cyclohexaselenium (selenium), at 3 GPa | PBEsol+D3+SOC | mean electron mass: 0.27 m_e
C16H12O2S9 (space group P-1, #2) | rVV10 (remark: doubtful) | hole mass (harmonic mean over directions): 3.708 m_e